Q: What does PBEsol give for ordered TaMo₁.₅W₁.₅ (space group No. 59) (SL with (m, n) = (2, 2))?
A: The elastic Debye temperature is 373.6 K.

Task: estimate the PET-OMat-S (machine-learned potential) result for the Hf-In compound Hf₄In (space group No. 71).
Answer: elastic Debye temperature 231.7 K

Task: estimate the PET-MAD-S 1.6+D3(BJ) (machine-learned potential) result for ordered Zn₀.₅Cd₀.₅As₂ (space group No. 22) (SL with (m, n) = (1, 1)).
Answer: elastic Debye temperature 247.2 K

Task: estimate the MACE-MPA-0 (machine-learned potential) result for MnPd₂Si (manganese palladium silicide) (space group No. 63) (remark: doubtful: it relaxed to a cell whose proportions differ from the given one's by over 8%).
Answer: elastic Debye temperature 311.2 K

Task: estimate the PET-OMat-S (machine-learned potential) result for Hf₂CoSb (hafnium cobalt antimonide) (space group No. 11).
Answer: elastic Debye temperature 276.4 K

Q: What does PET-OMat-S (machine-learned potential) give for the Sr-Ca-Pd-Ga compound SrCaPd₂Ga (space group No. 5) (SL with (m, n) = (1, 1))?
A: The elastic Debye temperature is 220.9 K.

Q: What does PBEsol give for FrCdAs (space group P-6m2)?
A: The elastic Debye temperature is 157.4 K.

Q: What does r2SCAN give for the Ta-Co-Mo compound TaCoMo (space group No. 115) (SL with (m, n) = (2, 2))?
A: The elastic Debye temperature is 322.1 K.